DFT results

O4 Ru1 in C2/c, No. 15, biaxial ε∥ = +2%, (001) plane; r²SCAN+D3(BJ); ΔE vs. the undeformed cell: 0.731 meV per atom; average in-plane stress (tensile positive): 0.613 GPa
Al4 Pd1 Pt5 Sr2 in Cmmm, No. 65; HSE06; volume: 18.2 Å^3/atom
Cu1 Ga1 Ni2 in P4/mmm, No. 123; mBEEF; E_form: -0.31 eV per atom
Al1 Cs1 Hg1 P2 in C2/m, No. 12; PET-MAD-S 1.6 (machine-learned potential) (remark: without LO-TO splitting); ω_max(Γ): 447 cm⁻¹
Al2 Co1 Fe4 in R-3m, No. 166, under an applied pressure of 2 GPa; LDA; near-Fermi-level density of states (DOS, window half-width ≈ 0.2 eV): 0.795 states/eV per atom; spin polarisation near the Fermi level: 45.00 %; largest local spin magnetic moment μ_spin: 1.982 μB
C6H6In2F2O4 in P-1, No. 2, under an applied pressure of 0.5 GPa; DD-RSH-CAM; calculated minimum vertical band gap: 5.878 eV
HfZr2NiSi4 in Pm; r2SCAN; E_form: -0.62 eV per atom
Ir1 La1 Nb1 O6 in P-31c, No. 163; MS-B86bl (remark: doubtful: it includes the strain energy of another functional's geometry); E_form: -2.09 eV per atom
YCu2Sn2 in P4/nmm, -1% biaxial strain in the (001) plane; r2SCAN; near-Fermi-level density of states (DOS, window half-width ≈ 0.2 eV): 0.317 states/eV per atom; ΔE vs. the undeformed cell: 1.697 meV per atom; average in-plane stress (tensile positive): -1.316 GPa
C8 Nb3 Si5 in P3m1, No. 156, uniaxial strain ∥ [1-100]: -1.2%; SevenNet-0 (machine-learned potential); volume: 11.7 Å^3/atom
C2H2N6O4 in P21/c, at 4.5 GPa; r²SCAN+D3(BJ); longest C–neighbour distance in the first coordination sphere: 1.430 Å; dilatation ΔV/V: -15.11 %
C1 Sc1 Se1 Y1 in P6_3mc, No. 186; r²SCAN+rVV10+SOC; near-Fermi-level density of states (DOS, window half-width ≈ 0.2 eV): 0.035 states/eV per atom